First-principles data

Rb<sub>2</sub>U<sub>3</sub>NpO<sub>12</sub> [R-3m, No. 166] / r2SCAN / nearest-neighbour bond length d(Np–O) 2.06 Å / nearest-neighbour bond length d(U–O) 2.11 Å / nearest-neighbour bond length d(Rb–O) 3.34 Å
LaMg<sub>3</sub>Al<sub>2</sub> [Immm, No. 71] / r2SCAN / d<sub>NN</sub>(Al–Al) 2.53 Å / nearest-neighbour bond length d(Mg–Al) 2.78 Å / nearest-neighbour bond length d(La–Al) 3.30 Å
Ac6MnGe2S14 [P3] / r2SCAN+rVV10 / nearest-neighbour bond length d(Ge–S) 2.18 Å / nearest-neighbour bond length d(Mn–S) 2.65 Å / nearest-neighbour bond length d(Ac–S) 2.95 Å
La<sub>2</sub>RhAg<sub>2</sub> [C2/m, No. 12] / r2SCAN / nearest-neighbour bond length d(Rh–Ag) 2.82 Å / nearest-neighbour bond length d(La–Rh) 2.86 Å
SrCa<sub>2</sub>Au<sub>3</sub> [Cmmm, No. 65] / r2SCAN / nearest-neighbour bond length d(Ca–Au) 3.06 Å / nearest-neighbour bond length d(Sr–Au) 3.19 Å
NaTlZrBr<sub>6</sub> [P-31c, No. 163] / r2SCAN+rVV10 / nearest-neighbour bond length d(Zr–Br) 2.64 Å / nearest-neighbour bond length d(Na–Br) 2.91 Å / nearest-neighbour bond length d(Tl–Br) 3.25 Å
Al<sub>2</sub>Am<sub>6</sub>SiS<sub>14</sub> [P3, No. 143] / r2SCAN / nearest-neighbour bond length d(Si–S) 2.11 Å / nearest-neighbour bond length d(Al–S) 2.23 Å / nearest-neighbour bond length d(Am–S) 2.76 Å
La<sub>4</sub>NiIn [P2<sub>1</sub>/m, No. 11] / r2SCAN / nearest-neighbour bond length d(La–Ni) 2.67 Å / nearest-neighbour bond length d(La–In) 3.27 Å
ScZr<sub>2</sub>TiCo<sub>2</sub> [Ibam, No. 72] / r2SCAN / nearest-neighbour bond length d(Zr–Co) 2.35 Å / nearest-neighbour bond length d(Ti–Co) 2.45 Å / nearest-neighbour bond length d(Sc–Co) 2.62 Å
SrCu<sub>3</sub>Al<sub>2</sub> [Cmcm, No. 63] / r2SCAN / nearest-neighbour bond length d(Cu–Al) 2.49 Å / d<sub>NN</sub>(Cu–Cu) 2.52 Å / nearest-neighbour bond length d(Sr–Cu) 3.17 Å
Sr3GaO [Pm-3m] / r2SCAN+rVV10 / nearest-neighbour bond length d(Sr–O) 2.55 Å / nearest-neighbour bond length d(Sr–Ga) 3.61 Å
Sc<sub>6</sub>Co<sub>2</sub>Rh [Immm, No. 71] / r2SCAN / d<sub>NN</sub>(Co–Co) 2.10 Å / nearest-neighbour bond length d(Sc–Co) 2.51 Å / nearest-neighbour bond length d(Sc–Rh) 2.69 Å
C<sub>13</sub>H<sub>15</sub>FN<sub>2</sub>O<sub>3</sub> [P-1, No. 2] / r2SCAN+rVV10 / nearest-neighbour bond length d(C–H) 1.08 Å / nearest-neighbour bond length d(O–N) 1.22 Å / nearest-neighbour bond length d(C–O) 1.24 Å / nearest-neighbour bond length d(C–N) 1.35 Å / d<sub>NN</sub>(C–C) 1.38 Å / nearest-neighbour bond length d(C–F) 1.44 Å
ScMg<sub>8</sub>Pt<sub>6</sub> [R-3, No. 148] / r2SCAN / nearest-neighbour bond length d(Mg–Pt) 2.68 Å / nearest-neighbour bond length d(Sc–Pt) 2.70 Å
Sc<sub>5</sub>IrPd<sub>2</sub> [I4/mcm, No. 140] / r2SCAN / d<sub>NN</sub>(Pd–Pd) 2.57 Å / nearest-neighbour bond length d(Sc–Pd) 2.60 Å / nearest-neighbour bond length d(Sc–Ir) 2.83 Å
Sc<sub>6</sub>GeP<sub>2</sub>Se<sub>3</sub> [C2/m, No. 12] / r2SCAN / nearest-neighbour bond length d(Sc–P) 2.62 Å / nearest-neighbour bond length d(Sc–Ge) 2.66 Å / nearest-neighbour bond length d(Sc–Se) 2.76 Å
LiBi2PdO6 [R3] / r2SCAN / nearest-neighbour bond length d(Pd–O) 1.99 Å / nearest-neighbour bond length d(Li–O) 2.01 Å / nearest-neighbour bond length d(Bi–O) 2.25 Å
TiPtIn<sub>2</sub> [Cmcm, No. 63] / r2SCAN / nearest-neighbour bond length d(Ti–Pt) 2.48 Å / nearest-neighbour bond length d(Pt–In) 2.75 Å
Au<sub>6</sub>In [R-3, No. 148] / r2SCAN / d<sub>NN</sub>(Au–Au) 2.82 Å / d<sub>NN</sub>(In–In) 2.91 Å
Sc<sub>3</sub>ZrCo<sub>2</sub> [Pmc2<sub>1</sub>, No. 26] / r2SCAN / nearest-neighbour bond length d(Zr–Co) 2.40 Å / nearest-neighbour bond length d(Sc–Co) 2.44 Å
Tb<sub>2</sub>Pt<sub>7</sub>In<sub>16</sub> [Cmmm, No. 65] / r2SCAN / nearest-neighbour bond length d(Pt–In) 2.73 Å / nearest-neighbour bond length d(Tb–Pt) 3.19 Å
Ca2Sc3Pt4 [P21/c] / r2SCAN / nearest-neighbour bond length d(Sc–Pt) 2.70 Å / nearest-neighbour bond length d(Ca–Pt) 2.96 Å
HfZr<sub>2</sub>In<sub>3</sub> [Cmmm, No. 65] / r2SCAN / nearest-neighbour bond length d(Hf–Zr) 3.12 Å / nearest-neighbour bond length d(Zr–In) 3.12 Å / d<sub>NN</sub>(In–In) 3.13 Å
MoNi<sub>2</sub>Pt<sub>6</sub> [C2/m, No. 12] / r2SCAN / nearest-neighbour bond length d(Mo–Pt) 2.65 Å / nearest-neighbour bond length d(Ni–Pt) 2.65 Å / d<sub>NN</sub>(Pt–Pt) 2.68 Å